Computed values

At the GGA-PBEsol level, Ru3AgNi2 in P3m1 shows an enthalpy of formation of 0.2 eV per atom.